DFT results

Q: What does MACE-MPA-0 (machine-learned potential) give for the (100) surface of Y4Ga2O (I4/mmm) (4.5 Å film) (remark: doubtful: the cells may differ in a second way, such as a distortion that only some of them made, so their differences needn't come from the stated change)?
A: The E<sub>surf</sub> is 0.86 J/m².

Task: estimate the SevenNet-l3i5 (machine-learned potential) result for the (10-10) surface of La2Pd6Al (P-3m1) (14.9 Å film).
Answer: E<sub>surf</sub> 0.94 J/m²

Task: estimate the DFT (r2SCAN) result for the Cu<sub>6</sub>FePd<sub>5</sub>(001) surface (Immm) (11.5-Å-thick slab) (remark: doubtful: it includes the strain energy of another functional's geometry).
Answer: E<sub>surf</sub> 1.56 J/m²

Task: estimate the SevenNet-0 (machine-learned potential) result for the As<sub>2</sub>BaFeRh(100) surface (I-4m2) (7.9-Å-thick slab).
Answer: E<sub>surf</sub> 0.78 J/m²

Q: What does SevenNet-l3i5 (machine-learned potential) give for the Ca<sub>5</sub>Mg<sub>4</sub>Sr(110) surface (P4/mmm) (8.4-Å-thick slab)?
A: The E<sub>surf</sub> is 0.34 J/m².

Q: What does MACE-MPA-0 (machine-learned potential) give for the CuMg<sub>3</sub>Sc<sub>4</sub>(110) surface (P4/mmm) (6.9-Å-thick slab)?
A: The E<sub>surf</sub> is 1.02 J/m².

Task: estimate the HISS result for the LaZn<sub>4</sub>(100) surface (Cmcm) (12.5-Å-thick slab) (remark: doubtful: it includes the strain energy of another functional's geometry).
Answer: E<sub>surf</sub> 1.10 J/m²

Task: estimate the DFT (PBEsol) result for the Cl<sub>4</sub>IRb<sub>5</sub>(100) surface (C2/m) (20.5-Å-thick slab).
Answer: E<sub>surf</sub> 0.24 J/m²

Q: What does GAM give for the AsP<sub>5</sub>Y<sub>6</sub>(010) surface (C2/m) (11.9-Å-thick slab) (remark: doubtful: it includes the strain energy of another functional's geometry)?
A: The E<sub>surf</sub> is 1.36 J/m².

Q: What does optB88-vdW give for the CGaTi<sub>2</sub>(11-20) surface (R3m) (9.1-Å-thick slab) (remark: doubtful: it includes the strain energy of another functional's geometry)?
A: The E<sub>surf</sub> is 2.50 J/m².

Task: estimate the HISS result for the (110) surface of RuPtNiAl3 (P4mm) (6.4 Å film) (remark: doubtful: it includes the strain energy of another functional's geometry).
Answer: E<sub>surf</sub> 1.91 J/m²

Q: What does SCAN+rVV10 give for the Hf<sub>3</sub>Pd<sub>2</sub>Zr(110) surface (P4mm) (9.3-Å-thick slab) (remark: doubtful: it includes the strain energy of another functional's geometry)?
A: The E<sub>surf</sub> is 2.06 J/m².

Task: estimate the DFT (r2SCAN) result for the Ag<sub>3</sub>Cu(0001) surface (P6<sub>3</sub>/mmc) (9.1-Å-thick slab).
Answer: E<sub>surf</sub> 0.96 J/m²

Q: What does DFT (PBEsol) give for the AgCu<sub>2</sub>Ni(11-20) surface (R-3m) (7.9-Å-thick slab)?
A: The E<sub>surf</sub> is 1.59 J/m².

Q: What does BLYP give for the Al<sub>2</sub>SrTe<sub>4</sub>(100) surface (P4/nbm) (12.3-Å-thick slab) (remark: doubtful: it includes the strain energy of another functional's geometry)?
A: The E<sub>surf</sub> is 0.01 J/m².

Task: estimate the DFT (r2SCAN) result for the AgAu<sub>2</sub>CuSn<sub>2</sub>(010) surface (Cmme) (6.6-Å-thick slab).
Answer: E<sub>surf</sub> 0.67 J/m²

Task: estimate the SevenNet-0 (machine-learned potential) result for the N<sub>2</sub>ScY(001) surface (I4<sub>1</sub>/amd) (11.6-Å-thick slab).
Answer: E<sub>surf</sub> 1.04 J/m²

Q: What does r2SCAN+SOC give for the In<sub>3</sub>Te(11-20) surface (R-3m) (8.2-Å-thick slab)?
A: The E<sub>surf</sub> is 0.32 J/m².

Task: estimate the r2SCAN+rVV10 result for the (11-20) surface of Ta2WMoP4 (P-6m2) (4.9 Å film).
Answer: E<sub>surf</sub> 2.57 J/m²

Q: What does MACE-MPA-0 (machine-learned potential) give for the Co<sub>7</sub>Ti<sub>6</sub>(10-11) surface (R-3m) (4.0-Å-thick slab)?
A: The E<sub>surf</sub> is 2.22 J/m².

Q: What does hybrid DFT (HSE06) give for the SnZr<sub>2</sub>(001) surface (Pnma) (9.1-Å-thick slab) (remark: doubtful: it includes the strain energy of another functional's geometry)?
A: The E<sub>surf</sub> is 1.82 J/m².

Task: estimate the DFT (LDA) result for the (110) surface of TaNb2Mo3 (P4/mmm) (9.0 Å film) (remark: doubtful: it includes the strain energy of another functional's geometry).
Answer: E<sub>surf</sub> 3.01 J/m²

Q: What does PET-OMat-S (machine-learned potential) give for the (100) surface of Fe2Ir5Ni2 (C2/m) (10.5 Å film) (remark: not the ground state)?
A: The E<sub>surf</sub> is 3.10 J/m².

Task: estimate the DFT (PBEsol) result for the (110) surface of TaSi2C3 (Cmc21) (4.9 Å film).
Answer: E<sub>surf</sub> 2.44 J/m²

Q: What does DFT (r2SCAN) give for the SSe<sub>2</sub>TeZn<sub>4</sub>(11-20) surface (R3m) (6.0-Å-thick slab)?
A: The E<sub>surf</sub> is 0.38 J/m².

Task: estimate the DFT (PBEsol) result for the (100) surface of MgLaSn (I4/mmm) (9.1 Å film).
Answer: E<sub>surf</sub> 1.10 J/m²

Task: estimate the PET-OMat-S (machine-learned potential) result for the Ge<sub>3</sub>Si<sub>3</sub>Ta<sub>2</sub>Ti(001) surface (C2) (20.0-Å-thick slab).
Answer: E<sub>surf</sub> 1.74 J/m²

Q: What does PET-OMat-S+D3(BJ) (machine-learned potential) give for the (11-20) surface of YHfCoAs2 (P63mc) (8.0 Å film)?
A: The E<sub>surf</sub> is 2.00 J/m².

Task: estimate the optPBE-vdW result for the AsLaNiRhSn(101) surface (P4/nmm) (11.9-Å-thick slab) (remark: doubtful: it includes the strain energy of another functional's geometry).
Answer: E<sub>surf</sub> 1.04 J/m²

Q: What does DFT (r2SCAN) give for the AgLaSb<sub>2</sub>(100) surface (P4/nmm) (6.6-Å-thick slab)?
A: The E<sub>surf</sub> is 0.99 J/m².

Q: What does MACE-MPA-0 (machine-learned potential) give for the (010) surface of Zr2IrPtSi2 (Pmn21) (13.1 Å film)?
A: The E<sub>surf</sub> is 2.24 J/m².

Task: estimate the HSE03 result for the CrRh<sub>3</sub>(11-20) surface (P-6m2) (4.0-Å-thick slab) (remark: doubtful: it includes the strain energy of another functional's geometry).
Answer: E<sub>surf</sub> 2.50 J/m²